| Crystal | Symmetry | System | Theory | Remark | Result |
|---|---|---|---|---|---|
| MoO₁₂Y₆ | R-3 | applied [11-20]–[1-100] shear of +4.5% | r²SCAN | - | mean distance to the nearest neighbour 2.092 Å; shortest distance from O to its first shell of neighbours 1.918 Å; longest distance from O to its first shell of neighbours 2.290 Å |
| Cl₄In₂RbTl | P2/m | +3.6% (010) biaxial strain, out-of-plane dimension fixed | r²SCAN | - | mean distance to the nearest neighbour 3.278 Å; shortest distance from In to its first shell of neighbours 3.257 Å; longest distance from In to its first shell of neighbours 3.345 Å |
| Al₄AsBi₂Sb | I-4 | constrained to the Ga₄SbAsBi₂ lattice | r²SCAN | - | mean distance to the nearest neighbour 2.571 Å; mean distance from the Al site to its 4 nearest neighbours 2.654 Å |
| AsNiSc₂ | Amm2 | -3% (001) biaxial strain, out-of-plane dimension fixed | r²SCAN | - | mean distance to the nearest neighbour 2.551 Å; shortest distance from Sc to its first shell of neighbours 2.646 Å; longest distance from Sc to its first shell of neighbours 2.925 Å |
| Al₈LaZn₃ | P3m1 | constrained to the Mg₃LaAl₈ lattice | r²SCAN | - | mean distance to the nearest neighbour 2.736 Å; mean distance from the Zn site to its 16 nearest neighbours 3.255 Å |
| ordered WSi₀.₅Ge₀.₅ | Cmmm | constrained to the Ti₂SiGe lattice | r²SCAN | - | mean distance to the nearest neighbour 2.589 Å; mean distance from the W site to its 12 nearest neighbours 2.798 Å |
| Au₂Zn | Cmc2₁ | constrained to the Au₂Al lattice | r²SCAN | - | mean distance to the nearest neighbour 2.684 Å; mean distance from the Zn site to its 11 nearest neighbours 2.843 Å |
| ordered SnS₀.₈Se₀.₂ | R-3m | constrained to the Pb₅S₄Se lattice | r²SCAN | - | mean distance to the nearest neighbour 3.000 Å; mean distance from the Sn site to its 6 nearest neighbours 3.007 Å |
| AlCuTi | P4/nmm | constrained to the VCuAl lattice | r²SCAN | - | mean distance to the nearest neighbour 2.530 Å; mean distance from the Ti site to its 14 nearest neighbours 2.829 Å |
| Ag2Na3H5 | C2/m | on the lattice of K2Na3H5 | r²SCAN | - | mean distance to the nearest neighbour 2.059 Å; mean distance from the Ag site to its 7 nearest neighbours 2.537 Å |
| AsCdInS | R3m | under uniaxial strain of +1.5% in the [0001] direction, other dimensions fixed | HSE06 | - | mean distance to the nearest neighbour 2.586 Å; shortest distance from As to its first shell of neighbours 2.612 Å; longest distance from As to its first shell of neighbours 2.653 Å |
| ZnIn2Se4 | R3m | on the lattice of ZnIn2S4 | r2SCAN+D3(BJ) | - | mean distance to the nearest neighbour 2.465 Å; mean distance from the Se site to its first shell of neighbours 2.538 Å |
| PdSiTa | P-62m | constrained to the ZrPdSi lattice | r²SCAN | - | mean distance to the nearest neighbour 2.575 Å; mean distance from the Ta site to its 11 nearest neighbours 2.912 Å |
| L12 FePt₃ | - | +1.6% (001) biaxial strain, out-of-plane dimension fixed | r²SCAN | not the ground state | mean distance to the nearest neighbour 2.772 Å; shortest distance from Pt to its first shell of neighbours 2.772 Å; longest distance from Pt to its first shell of neighbours 2.794 Å |
| PbSeSnTe₃Zn₂ | Pm | constrained to the SnPbCd₂SeTe₃ lattice | HSE06 | - | mean distance to the nearest neighbour 2.757 Å; mean distance from the Zn site to its 4 nearest neighbours 2.703 Å |
| Ba₂O₇Ta₂ | Imma | applied [001]–[010] shear of +1.2% | r²SCAN | - | mean distance to the nearest neighbour 2.080 Å; shortest distance from Ta to its first shell of neighbours 1.932 Å; longest distance from Ta to its first shell of neighbours 2.040 Å |